DFT results

The vanadium interstitial in elemental silicon (Si) (charge 0, spin 5/2, about Td symmetry, nucleus: Si with 4 Si at 2.31 to 2.41 Å and 1 V at 2.49 Å, 2.49 Å from the atom with the most spin, mean of 4 alike) was studied in DD-PBE0 on HSE06 geometries (remark: the ground state is unsure), where its Voronoi spin population of the atom equals 0.167 electrons.